As4Te3S3 [No. 8] by DFT (LDA) (remark: doubtful: it includes the strain energy of another functional's geometry) -> energy relative to the composition-weighted average of As2Te3 and As2S3 in their C2/m forms 15.14 meV/atom